Simulation summary

crystal, symmetry, method, remark, incompressibility [GPa]
Ta4Nb3WIr2, "Amm2, orthorhombic", PBEsol, doubtful: it relaxed to a cell whose proportions differ from the given one's by over 8%, 246
Ca2HfIr3, "P63/mmc, hexagonal", PET-OMat-S (machine-learned potential), -, 132
MgAgLa4HgSn, "Pmmm, orthorhombic", PET-OMAD-S (machine-learned potential), doubtful: it relaxed to a cell whose proportions differ from the given one's by over 8%, 47
Pd5Pt3Te12, "Pm, monoclinic", PET-OMat-S (machine-learned potential), -, 51
Bi4SnSiO10, Cm, SevenNet-0+D3(BJ) (machine-learned potential), -, 61
Cd4ZnS5, I-4, SevenNet-0 (machine-learned potential), -, 56
In3Ga2AlAs6, C2, PET-OMat-S (machine-learned potential), -, 53
Mg2Mo4Ni5Rh, I4/mmm, MACE-MPA-0 (machine-learned potential), -, 155
HfZr4C4, "I4/m, tetragonal", PBEsol, -, 197
La3Au3AlGa5, Cm, PET-OMat-S (machine-learned potential), -, 69
Ba4MgCd3, "Im-3m, cubic", BEEF-vdW, -, 19
Pd5Ni, "P4/mmm, tetragonal", EAM (force field), -, 181
Ni2GaSi, P4/mmm, PBEsol, -, 177
NbWMn4, "P-3m1, trigonal", PBEsol, -, 295
NiAu4Cu5, "P4/mmm, tetragonal", EAM (force field), -, 123
MgZrRh, P4/nmm, PET-OMAD-S (machine-learned potential), -, 79
Bi4Te4SO, "P2/m, monoclinic", SevenNet-l3i5+D3(BJ) (machine-learned potential), -, 41
CoCu4, "R-3m, rhombohedral", PBEsol, -, 181
SrPdZn, "Pnma, orthorhombic", PBEsol, -, 62
SrCa2O3, "P-3m1, trigonal", PBEsol, -, 107
Zr4Rh4InGa3, "Imm2, orthorhombic", PET-MAD-S 1.6 (machine-learned potential), -, 141
Ag2CuAl4, "Imm2, orthorhombic", EAM (force field), -, 110
HfZr2SnO8, P-42m, PBEsol, -, 228
Sr2CaIr, Pnma, PET-OMat-S (machine-learned potential), -, 29
NbMoC2, "P-62m, hexagonal", PBEsol, -, 327
Fr4K2I3Cl3, "P-3m1, trigonal", PBEsol, -, 12
Li4Ta7Nb5O32, "P1, triclinic", SevenNet-0+D3(BJ) (machine-learned potential), -, 100
Si5C3Sn2, "Cm, monoclinic", MACE-MPA-0 (machine-learned potential), -, 108
Sr2ZnNAs, "P21/m, monoclinic", PBEsol, -, 56
LiSrZnF6, P312, PBEsol, -, 57
HgIn2PbCl4, "C2/m, monoclinic", PET-OMat-S (machine-learned potential), -, 11
LiNbO3-type zinc metatitanate, "R3c, rhombohedral", PET-MAD-S 1.6 (machine-learned potential), -, 185